Calculated properties

| Compound | Symmetry | System | Method | Result |
|---|---|---|---|---|
| monoclinic Zr4NiPt3Ge4 | Pm | +3% [010] uniaxial strain, lateral dimensions fixed | PBEsol | density of electronic states g(E) within roughly 0.4 eV on either side of the Fermi level 0.373 states/eV per atom; strain energy per atom 11.73 meV atom⁻¹; σ_uniaxial (tensile > 0) 7.590 GPa |
| orthorhombic In8As3Sb5 | C222 | -2.4% [100] uniaxial strain, lateral dimensions fixed | PBEsol | density of electronic states g(E) within roughly 0.4 eV on either side of the Fermi level 0.419 states/eV per atom; σ_uniaxial (tensile > 0) -2.261 GPa |
| Ta2W2S7Te | P3m1 | - | r2SCAN | density of electronic states g(E) within roughly 0.4 eV on either side of the Fermi level 0.343 states/eV per atom |
| tetragonal CoAlGe | P4/nmm | - | PBEsol | density of electronic states g(E) within roughly 0.4 eV on either side of the Fermi level 0.622 states/eV per atom |